Calculated properties

Crystal & Symmetry & System & Method & Remark & DOS near E$_{F}$ (about ±0.4 eV) [states/eV per atom] \\
\hline
ScZrTe & P4/nmm & W substituting for Sc, 1 in 8 & r²SCAN+SOC & - & 0.681 \\
Hf$_{3}$VIr$_{12}$ & P4/mmm & - & GGA-PBEsol & - & 0.640 \\
TaMo$_{3}$Ge$_{4}$Si$_{4}$ & Pm & aluminum-on-silicon substitution (Al$_{\mathrm{Si}}$) (next to 3 Ge, 3 Mo, 2 Si and 2 Ta), 1 in 8 & HISS & - & 0.189 \\
NiCu$_{3}$ & R$\bar{3}$m & - & r²SCAN & - & 0.596 \\
Ta2TiW3Mo10 & Pmmm & - & r²SCAN & - & 0.470 \\
TaZnAl2 & P4/mmm & Sn substituting for Ta, 1 in 8 & WC & - & 0.414 \\
Pd$_{3}$Si & I$\bar{4}$ & silver-on-palladium substitution (Ag$_{\mathrm{Pd}}$) (14-fold site), 4.17% Ag & r²SCAN & - & 0.392 \\
Y$_{2}$IrNi$_{3}$As$_{4}$ & P$\bar{4}$m2 & neutral iridium self-interstitial (Ir$_{\mathrm{i}}$), 30-atom cell & GGA-PBEsol & doubtful: a label or description may not fit the structure that was computed & 0.450 \\